DFT results

r²SCAN gives KIr2Ge2 (space group I4/mmm) a bulk elastic modulus of 54 GPa. r²SCAN predicts that CsCu5AuP2 (space group P4/mmm) has a bulk elastic modulus of 49 GPa. r²SCAN gives Rb2Ti2O5 (rubidium dititanate) (space group P-43m) a bulk elastic modulus of 29 GPa. r²SCAN gives TaPd4PtAu4 (space group Cmmm) a bulk elastic modulus of 182 GPa. r2SCAN+U+rVV10 predicts that TlGd2CuO4 (space group P21/m) has a bulk elastic modulus of 51 GPa. r²SCAN predicts that Cs27Ga11Te10 (space group P3) has a bulk elastic modulus of 10 GPa. r²SCAN gives α-zirconium a bulk elastic modulus of 95 GPa. Experimentally, it has a bulk modulus of 89 GPa. r2SCAN+rVV10 predicts that MgCdHfS4 (space group Imma) has a bulk elastic modulus of 75 GPa. r²SCAN predicts that ErNiIn (space group P-62m) has a bulk elastic modulus of 98 GPa. r2SCAN+rVV10 predicts that Cs3Li2CuTe3 (space group Cmme) has a bulk elastic modulus of 19 GPa. r²SCAN predicts that CsSc2ThAsTe3 (space group P-3m1) has a bulk elastic modulus of 48 GPa. r²SCAN gives Ba5Ru6O24 (space group P-1) a bulk elastic modulus of 33 GPa.